DFT results

## Hf2PSe in R3m, (11-20) slab, 3.6 Å film
vdW-DF3-opt2 results
E_vac − E_F: 4.34 eV

## TaSn, (001) film, about 11 Å thick
LDA results
E_vac − E_F: 4.54 eV

## LiMgPdSn-type TiFeCoSn, (1 1 0) slab, 8.5 Å film
PBEsol results
remark: doubtful
E_vac − E_F: 4.38 eV

## MnCu4S5 in I-4, (1 0 0) slab, 16.2 Å film
r²SCAN results
remark: doubtful
E_vac − E_F: 5.94 eV

## CoPtZn2 in Fm-3m, (1 1 0) slab, 10.4 Å film
HSE06 results
E_vac − E_F: 4.67 eV

## Nb3Br8, neutral Br vacancy (site 3 of 4) in a sheet, 33-atom cell
r²SCAN results
remark: doubtful
E_vac − E_F: 4.60 eV

## Cu2ZrS3, I substituting for S (next to 2 Cu and 2 Zr) in a sheet, 1 in 18
r²SCAN results
remark: doubtful
E_vac − E_F: 4.54 eV

## Ta2WSi2 in P4/mbm, (1 0 1) slab, 12.4 Å film
r²SCAN results
E_vac − E_F: 4.07 eV

## Sc3Ru2Al in P4/mmm, (110) surface, 9.1 Å film
PBEsol results
E_vac − E_F: 4.04 eV

## Ca6AgGa5 in Cmmm, (1 0 0) slab, 7.7 Å film
r²SCAN results
remark: doubtful: the cells may differ in a second way, such as a distortion that only some of them made, so their differences needn't come from the stated change
E_vac − E_F: 3.40 eV

## Ba2Au2SnAs in P-6m2, (11-20) slab, 4.6 Å film
HSE06 results
E_vac − E_F: 3.50 eV

## Ti3MoCu2 in P4/mmm, (1 1 0) slab, 6.7 Å film
r2SCAN+SOC results
E_vac − E_F: 4.38 eV

## Ti3Ga in Pmmn, (100) surface, 6.9 Å film
r2SCAN+rVV10 results
E_vac − E_F: 4.41 eV

## Hf2Au3 in I4/mmm, (1 1 0) slab, 4.9 Å film
HSE06 results
E_vac − E_F: 4.30 eV

## Sc4TiSb5 in I4/mmm, (1 1 0) slab, 11.5 Å film
r2SCAN+D3(BJ)-ATM+SOC results
E_vac − E_F: 4.11 eV

## Mg3Gd2Ni2 in Cmmm, (110) surface, 11.4 Å film
HISS results
E_vac − E_F: 3.38 eV

## La3RuSn in P21/m, (010) surface, 10.9 Å film
vdW-DF-C09 results
E_vac − E_F: 1.56 eV

## Ru3Ir in Imm2, (1 0 0) slab, 8.1 Å film
r²SCAN results
E_vac − E_F: 4.55 eV

## ScHfIr2 in P4/mmm, (1 1 0) slab, 4.4 Å film
HISS results
E_vac − E_F: 3.98 eV

## IrPt in P4/nmm, (1 0 0) slab, 5.5 Å film
r2SCAN+SOC results
E_vac − E_F: 5.57 eV

## Ta2Te2Se, V_{Se}^0 center in a sheet, 30-atom cell
HSE06 results
remark: doubtful
E_vac − E_F: 4.70 eV

## Li8Pb3 in C2/m, (110) surface, 4.0 Å film
HISS results
E_vac − E_F: 3.00 eV

## VMo2 in I4/mmm, (0 0 1) slab, 18.4 Å film
r²SCAN results
E_vac − E_F: 3.93 eV

## Hf3VTe8 in R-3m, sheet, 2 layers
LDA results
E_vac − E_F: 5.02 eV